At the r²SCAN level, NiCu5Zn2 (P4/mmm) shows a plasma frequency of 7.42 eV, a rms Fermi velocity of 8.37 ×10⁵ m/s, a resistivity times mean free path of 7.71 ×10⁻¹⁶ Ω m², a lowest plasma frequency of 7.11 eV, a highest plasma frequency of 7.57 eV and a resistivity times mean free path along best axis of 7.58 ×10⁻¹⁶ Ω m².
At the r²SCAN level, Li2PtCl6 (Pnnm) shows a nearest neighbours (Pt–Cl) of 2.33 Å and a nearest neighbours (Li–Cl) of 2.48 Å.